{"formula": "CH2OH* dissociation into CH2* and OH* on Ru(10-11)", "xc": "RPBE//rev-vdW-DF2", "remark": "not checked against measurements", "reaction energy (each species adsorbed separately) [eV]": -1.03}